DFT results

Ti4NiPd (Cmmm) / OFR2 / volume: 15 Å³ per atom
cubic Zn$_4$OTe$_3$ (P$\bar{4}$3m), +3% biaxial strain in the (001) plane, other dimensions held / PET-OMAD-S (machine-learned potential) / lowest optical phonon at the zone centre (negative if imaginary): 64.41 cm⁻¹
Ga2AlAs3 (P3m1), +3.6% biaxial strain in the (0001) plane / hybrid DFT (HSE06) / lowest optical phonon at the zone centre (negative if imaginary): 41.04 cm⁻¹
cubic Cu$_3$NiAl$_8$ (Pm$\bar{3}$m) / r2SCAN+rVV10 / energy of formation: -0.3 eV per atom
zinc-blende CdTe (F-43m), +0.8% uniaxial strain along [110] / hybrid DFT (HSE06) / density: 5.623 g/cm³ / mean distance to the nearest neighbour: 2.843 Å / shortest distance from Te to its first shell of neighbours: 2.843 Å / longest distance from Te to its first shell of neighbours: 2.847 Å / mean transverse strain: -0.261 % [experiment: unstrained CdTe (F-43m): density = 5.854 g/cm³ (single crystal, 293 K)]
cubic LiAlC (F$\bar{4}$3m) / PBEsol+D3(BJ) / energy of formation: -0.1 eV per atom
monoclinic TaNb$_3$CN (Cm), on the lattice of TaMo3CN / hybrid DFT (HSE06) / theoretical band gap: 0.0 eV
tetragonal Y$_3$IrZn$_2$ (P4/mmm) / DFT-LDA / theoretical band gap: 0.0 eV
orthorhombic Mo$_4$Pt$_3$Ag (Cmm2) / r2SCAN+rVV10 (remark: doubtful: it includes the strain energy of another functional's geometry) / energy of formation: -0.1 eV per atom
rhombohedral KMgN$_3$O$_6$ (R3) / HSE06+BSE / binding energy of the lowest direct exciton: 3.686 eV / energy of the lowest bright exciton: 3.337 eV
tetragonal Cu$_5$ZnSe (P4/mmm) / DFT (PBEsol) / elastic constant C33: 176.5 GPa / elastic constant C44: 49.08 GPa / Poisson's ratio (Hill average): 0.344 / longitudinal speed of sound in a polycrystal: 4.696 km/s / transverse speed of sound in a polycrystal: 2.290 km/s / elastic Debye temperature: 322.7 K
monoclinic BeCd$_2$Te$_3$ (Cc) / PET-OMat-S (machine-learned potential) (remark: without LO-TO splitting) / top optical phonon: 423 cm⁻¹